Computed values

compound  space group  functional  formation energy from the elements [eV per atom]
FeCoRh₂  P4/mmm  DFT-r2SCAN  -0.12
ZnGe(SO₄)₃  R3c  DFT-r2SCAN  -1.45
MnBC₅O₅Cl₂  Fdd2  r2SCAN+U+rVV10  -0.69
MoFe2Ni9  P4/mmm  DFT-r2SCAN  -0.06
TlMnTc₂O₈  C2/m  DFT-r2SCAN  -1.55
Fe₂Ge₃  Pcca  DFT-r2SCAN  0.10
WPd₆Au  P4/mmm  DFT-r2SCAN  -0.11
Y5Sc4Ir4  I4/m  DFT-r2SCAN  -0.71
Tl₄SiSe₄  C2/c  r2SCAN+rVV10  -0.53
Cs₂NaNdI₆  Fm-3m  r2SCAN+rVV10  -1.68
Ca5Ga2P6  Pbam  DFT-r2SCAN  -1.13
MnPt3Ge  P-1  DFT-r2SCAN  -0.46
CaBi2F8  C2/m  DFT-r2SCAN  -2.98
ZrCo4In  F-43m  DFT-r2SCAN  -0.17
BaZn2  C2/c  DFT-r2SCAN  -0.20
MgAuO₂  Cmmm  DFT-r2SCAN  -1.50
ordered SnTe₀.₅S₀.₅  Pmc2₁  r2SCAN+rVV10  -0.36
C₁₀H₁₄DyN₃O₁₀  P-1  r2SCAN+rVV10  -0.56
Hf₃Ti₄  P6₃/m  DFT-r2SCAN  0.04
RbLiTlCl₃  P2₁/m  r2SCAN+rVV10  -1.83
K₆MgTe₄  P6₃mc  r2SCAN+rVV10  -1.24
Y₂Co₅Ga₂  R-3m  DFT-r2SCAN  -0.26
Mg₅Pt₆Sn  Cmmm  DFT-r2SCAN  -0.84
C6H9F6NdO9  P-1  r2SCAN+rVV10  -1.41
Cs₂LiNiI₆  P-3m1  r2SCAN+U+rVV10  -1.04
Ba₂YVO₆  Fm-3m  DFT-r2SCAN  -3.20
YSe2  Immm  r2SCAN+rVV10  -1.81
Pd₃PtCu₄  P4/mmm  DFT-r2SCAN  -0.12
Mg₂Cu₃P  P6₃/mmc  DFT-r2SCAN  -0.26
Ag₂PbCl₄  C2/m  r2SCAN+rVV10  -0.95
CsAuO  I4/mmm  r2SCAN+rVV10  -0.95
Au₂GeBi  R3m  DFT-r2SCAN  0.13